DFT results

| Formula | Space group | Case | Theory | Result |
|---|---|---|---|---|
| HfTaV2O6 | No. 146 | cell parameters taken from TiTaV2O6 | DFT-HSE06 | magnetic moment 0.50 μB/atom |
| GeSiCSn | No. 24 | [010] axis strained by +2%, remaining dimensions unchanged | DFT-HSE06 | calculated band gap 1.02 eV |
| W2Ag | No. 69 | - | DFT-PBEsol | volume 16.0 Å³/atom |
| ZrNbCN | No. 51 | (001) biaxial strain, ε = -0.5% | DFT-r2SCAN | longest distance from C to its first shell of neighbours 2.311 Å; strain normal to the (001) plane 0.280 % |
| ScTiRu6B | No. 119 | - | DFT-PBEsol | reflectance at 589 nm 64.30 %; extinction coefficient at 589 nm 4.397; refractive index at 193 nm 1.124; extinction coefficient at 193 nm 2.145 |
| HfNb2TiO8 | No. 10 | - | DFT-HSE06 | calculated band gap 0.00 eV |
| PtV2S6 | C2/m | at 1.5 GPa | r2SCAN+D3(BJ) | volume 16.8 Å³/atom |
| Fe3Co3PdNi5 | No. 25 | at a pressure of 8 GPa | EAM (force field) | volume 11.0 Å³/atom |